r2SCAN+rVV10 predicts that Sb_2 on TiN(111) with the next N plane completely substituted by NH groups (lowest form found, unreacted with the surface) (remark: this method missed its lab check; an idealized termination) has a binding energy per atom relative to isolated adatoms (positive = bound) of 1.35 eV, a detachment energy of one atom to an isolated adatom of 2.70 eV and a binding energy per atom relative to free atoms (positive = bound) of 1.72 eV.